Calculated properties

amorphous InGaZnO4, O atom (bonded to 2 In, 1 Ga and 1 Zn; 3.43 Å from the defect) at an O vacancy holding two H (charge +2; as one H on metal and a hydroxyl; the missing O was bonded to 1 In, 1 Ga and 1 Zn; nearest metals Zn at 1.9 Å, Ga at 2.0 Å, In at 2.5 Å, Ga at 2.7 Å and Ga at 3.1 Å) / HSE06 on r2SCAN geometries (remark: such values missed their lab check; a learned potential made the glass) / ¹⁷O QCC (C_Q) 0.44 MHz